Calculated properties

| Compound | Symmetry | Method | Theoretical electronic band gap [eV] |
|---|---|---|---|
| CuPt-ordered GaAlAs2 | R3m | DFT-HSE06 | 1.49 |